{"formula": "Na3S8TeY3", "sg": "R-3m", "xc": "DFT (r2SCAN)", "Te–S nearest-neighbor distance [Å]": 2.67, "Y–S nearest-neighbor distance [Å]": 2.74, "Na–S nearest-neighbor distance [Å]": 2.91}
{"formula": "Sr2PaS4", "sg": "Pbam", "xc": "r²SCAN+rVV10", "Pa 6d electron count per atom (filled states)": 2.3, "Pa 5f electron count per atom (filled states)": 1.8, "Pa 5f-band center vs. VBM (occupied states) [eV]": -1.26, "S 3p electron count per atom (filled states)": 4.9, "S 3p-band center vs. VBM (occupied states) [eV]": -3.50}
{"formula": "Ba-Mg-Cu compound BaMg5Cu2", "sg": "Immm", "xc": "DFT (r2SCAN)", "average Bader volume per Ba atom [Å³]": 30.6, "average Bader volume per Mg atom [Å³]": 13.2, "average Bader volume per Cu atom [Å³]": 46.5}
{"formula": "cesium calcium mercury selenide Cs2CaHg2Se4", "sg": "C2/m", "xc": "r²SCAN+rVV10 shifted to the HSE06 gap", "refractive index n (λ → ∞)": 2.41, "electronic contribution to the dielectric constant": 5.83, "real part of the complex refractive index at 589 nm": 2.76, "zero-frequency electronic birefringence Δn(0)": 0.160, "birefringence value (Δn) at λ = 589 nm": 0.294, "optical absorption edge at 1 μm⁻¹ (direct transitions only) [eV]": 1.98}
{"formula": "copper ruthenium oxide CuRu3O12", "sg": "R3c", "xc": "DFT (r2SCAN)", "net magnetic moment μ [Bohr magnetons per atom]": 0.06}
{"formula": "Zr2Ni2Rh4B", "sg": "I4/mmm", "xc": "DFT (r2SCAN)", "Zr 4d electron count per atom (filled states)": 2.9, "occupied Zr 4d band center relative to the Fermi level [eV]": -3.04, "Ni 3d electron count per atom (filled states)": 8.8, "occupied Ni 3d band center relative to the Fermi level [eV]": -1.81, "Rh 4d electron count per atom (filled states)": 8.3, "occupied Rh 4d band center relative to the Fermi level [eV]": -2.95}
{"formula": "palladium copper antimonide Pd6CuSb", "sg": "C2/m", "xc": "DFT (r2SCAN)", "DOS at the Fermi level [per eV per atom]": 0.41}
{"formula": "In4SnSe7", "sg": "Pmn21", "xc": "r²SCAN+rVV10", "theoretical direct band gap [eV]": 1.83, "theoretical band gap with SOC [eV]": 1.76}
{"formula": "spinel CdSe4Yb2", "xc": "r²SCAN+rVV10", "plasma frequency [eV]": 0.80, "root mean square (RMS) electron velocity on the Fermi surface [×10⁵ m/s]": 1.22, "ρ·λ [×10⁻¹⁶ Ω m²]": 116}
{"formula": "rubidium indium tin bromide RbIn2SnBr5", "sg": "Cmc21", "xc": "r²SCAN+rVV10", "average Bader volume per Rb atom [Å³]": 28.8, "average Bader volume per In atom [Å³]": 32.8, "average Bader volume per Sn atom [Å³]": 23.8, "average Bader volume per Br atom [Å³]": 41.0}
{"formula": "Cs3In2H4", "sg": "C2/c", "xc": "r²SCAN+rVV10", "H 1s electron count per atom (filled states)": 1.3, "occupied H 1s band center relative to the Fermi level [eV]": -4.12}
{"formula": "SbSe3Te4Y8", "sg": "R-3m", "xc": "r²SCAN+rVV10", "reflectivity at 450 nm [%]": 20, "reflectivity at 550 nm [%]": 26, "reflectivity at 633 nm [%]": 40, "reflectivity at 650 nm [%]": 43}
{"formula": "LiZnAsO4·H2O", "sg": "Pna21", "xc": "DFT (r2SCAN)", "As 4p electron count per atom (filled states)": 1.2, "As 4p-band center vs. VBM (occupied states) [eV]": -4.45, "O 2p electron count per atom (filled states)": 5.1, "O 2p-band center vs. VBM (occupied states) [eV]": -2.41}
{"formula": "Ba5Pt2Ag", "sg": "I4/mcm", "xc": "DFT (r2SCAN)", "Pt–Pt nearest-neighbor distance [Å]": 3.14, "Ba–Pt nearest-neighbor distance [Å]": 3.24, "Ba–Ag nearest-neighbor distance [Å]": 3.71}
{"formula": "Ag2AuS4Sb", "sg": "Pmn21", "xc": "r²SCAN shifted to the HSE06 gap", "refractive index n (λ → ∞)": 2.79, "electronic contribution to the dielectric constant": 7.80, "real part of the complex refractive index at 589 nm": 3.16, "zero-frequency electronic birefringence Δn(0)": 0.102, "birefringence value (Δn) at λ = 589 nm": 0.942, "optical absorption edge at 1 μm⁻¹ (direct transitions only) [eV]": 1.55}
{"formula": "Ba-Au-Sn compound Ba3Au2Sn2", "sg": "C2/m", "xc": "DFT (r2SCAN)", "C11 [GPa]": 56.7, "C12 [GPa]": 27.9, "C13 [GPa]": 23.0, "C22 [GPa]": 49.9, "C23 [GPa]": 26.5, "C33 [GPa]": 61.1}
{"formula": "Ca-Mg-Rh compound CaMg2Rh2", "sg": "P4/mbm", "xc": "DFT (r2SCAN)", "ε′(633 nm)": -4.4, "ε″(633 nm)": 13}
{"formula": "Fe-Pt-Au compound Fe2PtAu", "sg": "Pmmm", "xc": "DFT (r2SCAN)", "resistivity–mean free path product along the worst axis [×10⁻¹⁶ Ω m²]": 14.4, "current spin polarization [%]": 55}
{"formula": "Ag8GeTe6", "sg": "P1", "xc": "r²SCAN+rVV10", "Te 5s-band center vs. VBM (occupied states) [eV]": -11.26, "Te 5p electron count per atom (filled states)": 4.6, "Te 5p-band center vs. VBM (occupied states) [eV]": -2.77}
{"formula": "SrPb2Sb2", "sg": "R-3m", "xc": "r²SCAN+rVV10", "Pb 6s electron count per atom (filled states)": 1.8, "occupied Pb 6s band center relative to the Fermi level [eV]": -8.67, "Pb 6p electron count per atom (filled states)": 2.1, "Sb 5s electron count per atom (filled states)": 1.7, "occupied Sb 5s band center relative to the Fermi level [eV]": -9.37, "Sb 5p electron count per atom (filled states)": 4.0}
{"formula": "P2O5", "sg": "P41212", "xc": "r²SCAN with spin–orbit coupling", "spin-orbit-induced spin splitting in the valence band [meV]": 0.00, "spin splitting ΔCB [meV]": 0.00}
{"formula": "Cl5MoORb2", "sg": "I4mm", "xc": "r²SCAN+U+rVV10", "hole eff. mass (ab plane) [m_0]": 3.9, "c-axis hole effective mass [m_0]": 4.8}
{"formula": "SrPb2Br6·5H2O", "sg": "C2/c", "xc": "DFT (r2SCAN)", "K/G": 2.24, "longitudinal speed of sound [km/s]": 2.81, "shear-wave speed cs [km/s]": 1.49, "Debye sound velocity vD [km/s]": 1.66, "Debye temperature [K]": 194, "minimum lattice thermal conductivity [W m⁻¹ K⁻¹]": 0.49}
{"formula": "La-Hf-Ir-Al compound LaHfIr2Al", "sg": "I-4m2", "xc": "DFT (r2SCAN)", "wavelength of the reflectance dip [nm]": 610, "dip reflectance [%]": 43}
{"formula": "cesium mercury iodide CsHg4I", "sg": "F-43m", "xc": "r²SCAN shifted to the HSE06 gap with spin–orbit coupling", "refractive index n (λ → ∞)": 3.08, "electronic contribution to the dielectric constant": 9.49, "real part of the complex refractive index at 589 nm": 4.14, "optical absorption edge at 1 μm⁻¹ (direct transitions only) [eV]": 1.03, "theoretical absorption edge offset above Eg [eV]": 0.43, "optical absorption edge at 10 μm⁻¹ (direct transitions only) [eV]": 1.91}
{"formula": "Sr-In-Al compound SrIn3Al", "sg": "I4mm", "xc": "DFT (r2SCAN)", "ε′(633 nm)": 1.5, "ε″(633 nm)": 29}
{"formula": "CuScSnSe3", "sg": "P21/m", "xc": "DFT (r2SCAN)", "Se 4p electron count per atom (filled states)": 4.7, "Se 4p-band center vs. VBM (occupied states) [eV]": -3.09}
{"formula": "thulium nickel carbide Tm4Ni13C4", "sg": "Cmmm", "xc": "DFT (r2SCAN)", "C11 [GPa]": 300, "C12 [GPa]": 143, "C13 [GPa]": 104, "C22 [GPa]": 280, "C23 [GPa]": 117, "C33 [GPa]": 295}
{"formula": "Er3Na3S8Te", "sg": "R-3m", "xc": "DFT (r2SCAN)", "electron DOS effective mass [m_0]": 0.93, "Nc at 300 K [cm^-3]": 2.3e+19, "ΔE to next CB [eV]": 0.67, "effective mass of a hole (m*h) [m_0]": 1.1, "hole DOS effective mass [m_0]": 5.2, "valence band effective density of states Nv at 300 K [cm^-3]": 3e+20}
{"formula": "C2GaSbV4", "sg": "P-6m2", "xc": "DFT (r2SCAN)", "volume-normalized absorption cross section of a small nanosphere in water (400–700 nm) [μm²/μm³]": 15, "volume-normalized absorption cross section of a small nanosphere in water (700–1350 nm) [μm²/μm³]": 4.9}
{"formula": "tetragonal NiZn", "xc": "DFT (r2SCAN)", "ε′(633 nm)": -7.1, "ε″(633 nm)": 14}
{"formula": "Pa3N4Se", "sg": "P4/mmm", "xc": "DFT (r2SCAN)", "reflectivity at 450 nm [%]": 40, "reflectivity at 550 nm [%]": 34, "reflectivity at 633 nm [%]": 31, "reflectivity at 650 nm [%]": 30}